Computed values

PBE (216 sites) and PyCCE run on NV⁻ defect in diamond containing 1.4% carbon-13 and strained by (−1.8, −1.8, −1.8)% finished: isotropic part of the ¹³C hyperfine tensor at C1 = 130 MHz, average number of nuclear-spin memories per center = 0.479, Ramsey decay time = 1.07 µs